pseudomorphic Ag on monolayer WS2 by r2SCAN+rVV10 (remark: this method missed its lab check on wetting) => layer 1 addition energy per atom, relative to the equilibrium bulk metal (negative: wets) 0.99 eV, energy per atom to add ML 2, referenced to strain-free bulk metal 0.16 eV, energy per atom to add ML 3, referenced to strain-free bulk metal 0.04 eV, areal energy cost of depositing the first monolayer from the bulk metal (negative if favorable) 1.82 J/m2, −E_ads per atom for the first monolayer, relative to free atoms (positive = bound) 2.18 eV
Ir(111) substrate with a pseudomorphic Nb coating by r2SCAN+rVV10 (remark: this method missed its lab check on wetting) => layer 1 addition energy per atom, relative to the equilibrium bulk metal (negative: wets) -0.19 eV, energy per atom to add ML 2, referenced to strain-free bulk metal 0.22 eV, energy per atom to add ML 3, referenced to strain-free bulk metal 0.40 eV, areal energy cost of depositing the first monolayer from the bulk metal (negative if favorable) -0.48 J/m2, −E_ads per atom for the first monolayer, relative to free atoms (positive = bound) 6.95 eV, energy per atom for the first ML to go subsurface, under the outermost substrate layer -0.86 eV
Ag(110) substrate with a pseudomorphic Ti coating by RPBE (remark: the same calculation in r2SCAN+rVV10 missed its lab check on wetting) => layer 1 addition energy per atom, relative to the equilibrium bulk metal (negative: wets) 1.17 eV, energy per atom to add ML 2, referenced to strain-free bulk metal 0.12 eV, energy per atom to add ML 3, referenced to strain-free bulk metal -0.31 eV, areal energy cost of depositing the first monolayer from the bulk metal (negative if favorable) 1.50 J/m2, −E_ads per atom for the first monolayer, relative to free atoms (positive = bound) 3.64 eV, energy per atom for the first ML to go subsurface, under the outermost substrate layer -0.60 eV
Zn grown pseudomorphically on the clean TiN(100) surface by GGA-PBEsol (remark: the same calculation in r2SCAN+rVV10 missed its lab check on wetting) => layer 1 addition energy per atom, relative to the equilibrium bulk metal (negative: wets) 0.54 eV, energy per atom to add ML 2, referenced to strain-free bulk metal 0.06 eV, energy per atom to add ML 3, referenced to strain-free bulk metal 0.05 eV, areal energy cost of depositing the first monolayer from the bulk metal (negative if favorable) 0.96 J/m2, −E_ads per atom for the first monolayer, relative to free atoms (positive = bound) 1.05 eV
Rh(111) substrate with a pseudomorphic Ni coating by r2SCAN+rVV10 (remark: this method missed its lab check on wetting; the slab's magnetism may be an artefact) => layer 1 addition energy per atom, relative to the equilibrium bulk metal (negative: wets) 0.11 eV, energy per atom to add ML 2, referenced to strain-free bulk metal 0.11 eV, energy per atom to add ML 3, referenced to strain-free bulk metal 0.21 eV, areal energy cost of depositing the first monolayer from the bulk metal (negative if favorable) 0.28 J/m2, −E_ads per atom for the first monolayer, relative to free atoms (positive = bound) 4.74 eV, energy per atom for the first ML to go subsurface, under the outermost substrate layer -0.13 eV
Al grown pseudomorphically on the clean TaC(100) surface by GGA-PBEsol (remark: the same calculation in r2SCAN+rVV10 missed its lab check on wetting) => layer 1 addition energy per atom, relative to the equilibrium bulk metal (negative: wets) 0.02 eV, energy per atom to add ML 2, referenced to strain-free bulk metal -0.01 eV, energy per atom to add ML 3, referenced to strain-free bulk metal 0.23 eV, areal energy cost of depositing the first monolayer from the bulk metal (negative if favorable) 0.03 J/m2, −E_ads per atom for the first monolayer, relative to free atoms (positive = bound) 3.79 eV
Zn(0001) substrate with a pseudomorphic Ag coating by RPBE (remark: the same calculation in r2SCAN+rVV10 missed its lab check on wetting) => layer 1 addition energy per atom, relative to the equilibrium bulk metal (negative: wets) 0.33 eV, energy per atom to add ML 2, referenced to strain-free bulk metal 0.33 eV, energy per atom to add ML 3, referenced to strain-free bulk metal 0.27 eV, areal energy cost of depositing the first monolayer from the bulk metal (negative if favorable) 0.85 J/m2, −E_ads per atom for the first monolayer, relative to free atoms (positive = bound) 1.69 eV, energy per atom for the first ML to go subsurface, under the outermost substrate layer -0.08 eV
Re grown pseudomorphically on the clean TaC(100) surface by GGA-PBEsol (remark: the same calculation in r2SCAN+rVV10 missed its lab check on wetting) => layer 1 addition energy per atom, relative to the equilibrium bulk metal (negative: wets) 1.90 eV, energy per atom to add ML 2, referenced to strain-free bulk metal -0.51 eV, energy per atom to add ML 3, referenced to strain-free bulk metal 0.41 eV, areal energy cost of depositing the first monolayer from the bulk metal (negative if favorable) 3.08 J/m2, −E_ads per atom for the first monolayer, relative to free atoms (positive = bound) 6.88 eV